Simulation summary

crystal & space group & case & theory & remark & result & measured \\
\hline
Al$_{7}$Si & P4/mmm & substitutional cadmium on the silicon site, 1-in-8 replacement & DFT (PBEsol) & - & density of states within about 0.4 eV of the Fermi level 0.407 states/eV per atom & - \\
GeAlAsSe & P4/mmm & - & DFT (PBE) & - & lattice constant a 3.863 Å; lattice constant c 5.438 Å; density 5.188 g/cm³; mean distance to the nearest neighbour 2.719 Å; shortest distance between two atoms 2.719 Å & - \\
wurtzite AlSb & - & (11$\bar{2}$0) face, slab thickness = 13.0 Å & HSE06@PBE & - & ionization potential 5.20 eV & AlSb (phase not stated): ionisation energy = 5.22 eV (photothreshold) \\
Al$_{8}$Co$_{3}$Cu$_{3}$NiPt & Pmm2 & - & DFT (LDA) & doubtful: it includes the strain energy of another functional's geometry & formation energy -0.52 eV/atom & - \\